Simulation summary

α-bismuth sesquioxide in P21/c, No. 14 | GW (G0W0@HSE06) | calculated smallest valence-to-conduction band gap at the same k-point 3.836 eV [lab value: Bi2O3 (β, tetragonal, P-421c): band gap 2.58 eV]
orthorhombic Ga2InP2As in Pmm2, No. 25 | r2SCAN50 | calculated smallest valence-to-conduction band gap at the same k-point 3.749 eV
monoclinic SrYAuS3 (strontium yttrium gold sulfide) in P21/m, No. 11 | HSE06 hybrid DFT | calculated smallest valence-to-conduction band gap at the same k-point 1.032 eV
tetragonal Nb2Co2SiGe in P-4m2, No. 115, [001] axis strained uniaxially by -1.2% | HSE06 hybrid DFT | calculated smallest valence-to-conduction band gap at the same k-point 1.922 eV | directionally averaged hole effective mass (harmonic mean) 0.581 m₀ | strain energy 2.107 meV per atom | uniaxial normal stress (compression negative) -3.800 GPa